DFT results

We ran r2SCAN+rVV10 on initially clean Ge(100)-p(2×2) with buckled dimers after adsorption of 3.1 S atoms per nm² (1.28 nm² slab cell) (remark: a rebuilt layer, which a real surface needn't reach; from a provisional projection) and found that its S-Ge ICOHP (avg.), added S attached to 2 Ge is -4.99 eV and its average covalent bond order ICOBI between S and Ge for newly added S bonded to 2 Ge is 0.86.